Compound, Space group, Case, Theory, Remark, Result
gas-phase ion-pair formation e⁻ + CoCp(CO)(N2) → CoCp(N2)⁻ + CO⁺ + e⁻, -, -, PBE0-D3(BJ)//ωB97X-D3(BJ), not checked against measurements; the double hybrid and the other functionals disagree; a ground state's spin is unsure, thermochemical onset at 0 K 14.68 eV
diniobium nitride, "P-31m, trigonal", "substitutional Co on the N site (Co_N), lowest-energy inequivalent site", PBEsol on r²SCAN geometries, not checked against measurements, "Co impurity formation energy, referenced to bulk Co and N2 5.71 eV"
gaseous AlHI2, -, 10 Pa diluted in 100 Pa N2, unimolecular rate theory on PBE0-D3(BJ), the same calculation in ωB97M-V missed its lab check on main-group rates, "log10 of the total first-order rate constant for one-step unimolecular decomposition, in s⁻¹, at 100 °C -19.4; log10 of the total first-order rate constant for one-step unimolecular decomposition, in s⁻¹, at 200 °C -12.9; log10 of the total first-order rate constant for one-step unimolecular decomposition, in s⁻¹, at 300 °C -8.8; log10 of the total first-order rate constant for one-step unimolecular decomposition, in s⁻¹, at 400 °C -5.9; temperature where the summed rate of all one-step unimolecular decomposition channels equals 0.01 s⁻¹ 615 °C"
amorphous form of In2O3, -, "In atom (bonded to 5 O; 3.90 Å from the defect) at an O vacancy holding two H (charge +2; as one H on metal and a hydroxyl; the missing O was bonded to 4 In; nearest metals In at 2.0 Å, In at 2.3 Å, In at 2.4 Å, In at 3.0 Å and In at 3.7 Å)", r2SCAN, "not checked against measurements; a learned potential made the glass; without the cell's charged background, about 0.2 eV higher per unit of positive charge; with the core hole its sign may differ", "In 1s binding energy shift in the initial-state approximation, relative to the In mean in the pristine film 0.13 eV; defect-induced initial-state shift in the In 1s binding energy of the same atom 0.05 eV"
vacuum-separated HfO2 (110) slab containing 6 cation planes and constructed from the tetragonal structure (space group P42/nmc), -, "hkl in the 3.6 × 3.6 × 5.2 Å cell setting, 2 H2O/26 Å² adsorbed on each face", r²SCAN on r²SCAN+rVV10 geometries, not checked against measurements, energy of the uncleaved crystal above the bulk monoclinic phase (space group P21/c) 147.5 meV per cation
IGZO, "P2/m, monoclinic", "complex of substitutional W on the In site and a vacancy on the Zn sublattice (W_In–V_Zn), Ga and Zn ordered in rows, charge +2, spin 1/2, on the In site with 6 O at a mean 2.19 Å, about C1 symmetry, nucleus: In with 6 O at 2.13 to 2.29 Å, 3.27 Å from the atom with the most spin", r²SCAN on HSE06 geometries, not fully relaxed; the isotropic part lacks core polarization, Fermi contact hyperfine parameter a of ¹¹⁵In -11.8 MHz; axial hyperfine parameter b for indium-115 (with A∥ = a + 2b) -0.26 MHz
C replacing one Ni atom at a depth of 0.7 Å in Ni-terminated δ-Ni2Si(100), -, "b < a < c setting, C relaxes off-site", rev-vdW-DF2, this method missed its lab check on pure metals, segregation energy relative to the equivalent site 3.8 Å below the surface (negative if this site is favored) -0.26 eV
rock salt-type AlN:Sc (45.8% of cations), -, "fully relaxed Al26Sc22N48 supercell, one special quasi-random structure", r²SCAN+rVV10, -, average Bader charge per Al atom 2.52 e; average Bader charge per Sc atom 1.89 e; average Bader charge per N atom -2.23 e
the aqueous equilibrium [Bi(H2O)8]³⁺ + C6H5N3 ⇌ [Bi(C6H5N3)(H2O)8]³⁺, -, "ligand, in any protonation state: benzotriazole", PBE0-D3(BJ)/SMD//B3LYP-D4 with no outer waters, the same calculation in ωB97M-V/SMD missed its lab check; the method's mean absolute error on like measurements is 8.8 log units, log stability constant (log₁₀ K) at 25 °C -2.4
"GaN(0001), with three Cl for every four top Ga atoms", -, "etch step *GaCl2 + HF(g) → *GaCl2-F + H (on 1 N) (HF splitting its H-F bond), cell area 1.05 nm²", r²SCAN+rVV10, not checked against measurements; other bonds change too; the polar slab has an unscreened field; the product isn't quite the equation's, reaction energy with the separated reactants as the zero of energy 0.37 eV
zinc-blende AlAs, F-43m, "B on Al's site, neutral", HSE06 (partly with r²SCAN force constants) + T-matrix and Boltzmann transport, the same calculation in r2SCAN missed its lab check, defect concentration n_d that lowers κ_L by 10% at 300 K 8.5e+18 cm⁻³; defect concentration n_d that lowers κ_L by 50% at 300 K 1.4e+20 cm⁻³
a shorted capacitor of tetragonal (P4mm) PbZr0.5Ti0.5O3 (001) between Cu(001) electrodes, -, "17 cation planes thick, ending in PbO, ordered alloy, fcc Cu strained to fit the film, single domain", PBEsol with a finer k-mesh on r²SCAN+rVV10 geometries, the same calculation in HSE06 missed its lab check; an interface reacted, electron injection barrier at the electrode from which the polarization points away 0.89 eV; electron SBH at the interface on the head side of the polarization vector 0.77 eV; hole Schottky barrier height with polarization pointing away from the interface 1.49 eV; Φ_p (P pointing toward the interface) 1.62 eV